Relaxed structures from a DFT study of AlH3(N(CH3)3) adsorbed on Ru(0001) precovered with 9.8 O per nm²

They can include metastable forms and reference structures, such as a clean host or a free molecule. Learned potentials proposed many of the starting structures, and made any amorphous part.

A slab (AlC3H12NO10Ru64), relaxed in rev-vdW-DF2 with the first 32 atoms held:
91
Lattice="10.8425 0 0 -5.4212 9.3898 0 0 0 25" pbc="T T F"
Ru 0 1.565 6
Ru 2.711 1.565 6
Ru 5.421 1.565 6
Ru 8.132 1.565 6
Ru -1.355 3.912 6
Ru 1.355 3.912 6
Ru 4.066 3.912 6
Ru 6.777 3.912 6
Ru -2.711 6.26 6
Ru 0 6.26 6
Ru 2.711 6.26 6
Ru 5.421 6.26 6
Ru -4.066 8.607 6
Ru -1.355 8.607 6
Ru 1.355 8.607 6
Ru 4.066 8.607 6
Ru 1.355 0.783 8.138
Ru 4.066 0.783 8.138
Ru 6.777 0.783 8.138
Ru 9.487 0.783 8.138
Ru 0 3.13 8.138
Ru 2.711 3.13 8.138
Ru 5.421 3.13 8.138
Ru 8.132 3.13 8.138
Ru -1.355 5.477 8.138
Ru 1.355 5.477 8.138
Ru 4.066 5.477 8.138
Ru 6.777 5.477 8.138
Ru -2.711 7.825 8.138
Ru 0 7.825 8.138
Ru 2.711 7.825 8.138
Ru 5.421 7.825 8.138
Ru 4.039 8.623 10.249
Ru 0.012 1.577 10.261
Ru 2.698 1.579 10.261
Ru 5.421 1.565 10.279
Ru 8.13 1.567 10.28
Ru -1.342 3.921 10.26
Ru 1.359 3.91 10.328
Ru 4.048 3.917 10.261
Ru 6.777 3.883 10.251
Ru -2.682 6.243 10.264
Ru -0.001 6.244 10.26
Ru 2.706 6.243 10.261
Ru 5.395 6.245 10.267
Ru -4.066 8.637 10.267
Ru -1.329 8.621 10.251
Ru 1.353 8.608 10.28
Ru 6.775 5.465 12.326
Ru -2.701 7.833 12.325
Ru 5.406 7.833 12.325
Ru 4.107 0.716 12.418
Ru 9.441 0.713 12.413
Ru 1.353 0.755 12.393
Ru 5.499 3.127 12.418
Ru 8.049 3.129 12.414
Ru -1.378 5.49 12.392
Ru 4.089 5.493 12.393
Ru -0.041 7.898 12.414
Ru 2.748 7.9 12.412
Ru -0.028 3.114 12.513
Ru 2.737 3.115 12.511
Ru 1.355 5.509 12.513
Ru 6.768 0.787 12.662
O -0.044 1.444 13.668
O 2.751 1.446 13.671
O -1.478 3.934 13.669
O 1.354 3.913 13.719
O 4.189 3.937 13.671
O -0.08 6.356 13.669
O 2.793 6.358 13.668
O 6.776 2.458 13.835
O -0.096 9.335 13.836
O 2.801 9.337 13.83
H 6.779 5.262 14.036
H -2.523 7.933 14.035
H 5.227 7.935 14.034
Al 6.773 7.045 14.222
N -4.072 7.052 16.183
H -2.821 5.332 16.278
H 5.573 5.295 16.279
H 4.656 6.83 16.268
H -1.952 6.894 16.278
H -4.995 8.967 16.266
H -3.207 8.995 16.263
C -4.092 8.47 16.648
C 5.553 6.328 16.655
C -2.835 6.363 16.658
H -4.091 8.496 17.749
H 5.532 6.324 17.756
H -2.82 6.354 17.759

A slab (AlC3H12NO10Ru64), relaxed in rev-vdW-DF2 with the first 32 atoms held:
91
Lattice="10.8425 0 0 -5.4212 9.3898 0 0 0 25" pbc="T T F"
Ru 0 1.565 6
Ru 2.711 1.565 6
Ru 5.421 1.565 6
Ru 8.132 1.565 6
Ru -1.355 3.912 6
Ru 1.355 3.912 6
Ru 4.066 3.912 6
Ru 6.777 3.912 6
Ru -2.711 6.26 6
Ru 0 6.26 6
Ru 2.711 6.26 6
Ru 5.421 6.26 6
Ru -4.066 8.607 6
Ru -1.355 8.607 6
Ru 1.355 8.607 6
Ru 4.066 8.607 6
Ru 1.355 0.783 8.138
Ru 4.066 0.783 8.138
Ru 6.777 0.783 8.138
Ru 9.487 0.783 8.138
Ru 0 3.13 8.138
Ru 2.711 3.13 8.138
Ru 5.421 3.13 8.138
Ru 8.132 3.13 8.138
Ru -1.355 5.477 8.138
Ru 1.355 5.477 8.138
Ru 4.066 5.477 8.138
Ru 6.777 5.477 8.138
Ru -2.711 7.825 8.138
Ru 0 7.825 8.138
Ru 2.711 7.825 8.138
Ru 5.421 7.825 8.138
Ru 0.008 1.562 10.261
Ru 2.701 1.564 10.26
Ru 5.435 1.557 10.252
Ru 8.112 1.56 10.254
Ru -1.358 3.921 10.258
Ru 1.354 3.913 10.31
Ru 4.062 3.921 10.26
Ru 6.774 3.893 10.265
Ru -2.695 6.251 10.256
Ru -0.008 6.258 10.258
Ru 2.717 6.255 10.261
Ru 5.405 6.253 10.26
Ru -4.068 8.625 10.26
Ru -1.339 8.619 10.265
Ru 1.35 8.627 10.254
Ru 4.046 8.619 10.267
Ru 6.776 5.435 12.338
Ru -2.674 7.846 12.338
Ru 5.385 7.846 12.343
Ru 1.355 0.735 12.415
Ru 4.048 0.756 12.406
Ru 9.51 0.755 12.404
Ru 5.436 3.159 12.406
Ru 8.118 3.165 12.405
Ru -1.395 5.501 12.418
Ru 4.107 5.501 12.415
Ru -0.037 7.82 12.405
Ru 2.746 7.819 12.404
Ru 6.77 0.786 12.457
Ru -0.001 3.128 12.545
Ru 2.713 3.129 12.542
Ru 1.357 5.479 12.545
O 5.401 1.577 13.649
O 8.155 1.575 13.636
O 1.358 8.582 13.636
O 0.007 1.425 13.701
O 2.707 1.428 13.698
O -1.469 3.985 13.702
O 4.183 3.984 13.698
O -0.119 6.323 13.702
O 2.835 6.324 13.701
O 1.356 3.912 13.767
H 6.776 5.24 14.046
H -2.505 7.944 14.045
H 5.229 7.936 14.058
Al -4.059 7.039 14.218
H -2.791 5.277 16.218
H -1.899 6.824 16.219
N -4.019 7.016 16.183
H 5.602 5.276 16.277
H 4.709 6.822 16.32
H -4.909 8.943 16.319
H -3.124 8.944 16.277
C -2.781 6.302 16.615
C 5.609 6.301 16.674
C -4.008 8.425 16.674
H -2.737 6.276 17.715
H 5.617 6.275 17.774
H -3.982 8.432 17.775

A slab (AlC3H12NO10Ru64), relaxed in rev-vdW-DF2 with the first 32 atoms held:
91
Lattice="10.8425 0 0 -5.4212 9.3898 0 0 0 25" pbc="T T F"
Ru 0 1.565 6
Ru 2.711 1.565 6
Ru 5.421 1.565 6
Ru 8.132 1.565 6
Ru -1.355 3.912 6
Ru 1.355 3.912 6
Ru 4.066 3.912 6
Ru 6.777 3.912 6
Ru -2.711 6.26 6
Ru 0 6.26 6
Ru 2.711 6.26 6
Ru 5.421 6.26 6
Ru -4.066 8.607 6
Ru -1.355 8.607 6
Ru 1.355 8.607 6
Ru 4.066 8.607 6
Ru 1.355 0.783 8.138
Ru 4.066 0.783 8.138
Ru 6.777 0.783 8.138
Ru 9.487 0.783 8.138
Ru 0 3.13 8.138
Ru 2.711 3.13 8.138
Ru 5.421 3.13 8.138
Ru 8.132 3.13 8.138
Ru -1.355 5.477 8.138
Ru 1.355 5.477 8.138
Ru 4.066 5.477 8.138
Ru 6.777 5.477 8.138
Ru -2.711 7.825 8.138
Ru 0 7.825 8.138
Ru 2.711 7.825 8.138
Ru 5.421 7.825 8.138
Ru 0.02 1.57 10.25
Ru 8.112 1.571 10.25
Ru -1.356 3.948 10.241
Ru -2.682 6.243 10.243
Ru -0.031 6.243 10.241
Ru 5.419 6.243 10.247
Ru -4.053 8.617 10.248
Ru 4.066 8.607 10.247
Ru 2.709 1.569 10.271
Ru 5.423 1.564 10.272
Ru 1.364 3.908 10.306
Ru 4.062 3.912 10.271
Ru 6.772 3.909 10.305
Ru 2.716 6.241 10.25
Ru -1.354 8.613 10.305
Ru 1.34 8.621 10.251
Ru 9.486 0.799 12.319
Ru 2.696 7.819 12.321
Ru 5.435 7.817 12.318
Ru 0.03 3.065 12.395
Ru 8.099 3.061 12.392
Ru 1.427 5.485 12.395
Ru 6.7 5.479 12.388
Ru -2.75 7.891 12.388
Ru 0.044 7.888 12.392
Ru 1.41 0.816 12.467
Ru 6.716 0.818 12.476
Ru 4.064 5.414 12.467
Ru -1.352 5.476 12.458
Ru 4.061 0.658 12.626
Ru 2.601 3.193 12.621
Ru 5.527 3.197 12.626
O -1.355 3.813 13.62
O -2.798 6.31 13.607
O 0.087 6.31 13.62
O 4.067 2.347 13.725
O 1.213 2.299 13.821
O 6.916 2.303 13.822
O 2.682 4.843 13.821
O 5.449 4.846 13.821
O -2.827 9.291 13.821
O 0.109 9.293 13.822
H 9.489 1.01 14.021
H 2.519 7.718 14.027
H 5.615 7.707 14.021
Al 4.07 8.609 14.206
H -0.04 0.92 16.226
N 4.087 8.619 16.166
H -4.63 8.73 16.24
H 8.354 1.015 16.264
H 3.122 6.725 16.28
H 4.906 6.656 16.251
H 1.978 8.895 16.266
C 4.04 7.206 16.645
C 5.344 9.285 16.621
C 2.892 9.375 16.644
H 4.058 7.191 17.746
H 5.369 9.308 17.722
H 2.88 9.384 17.745
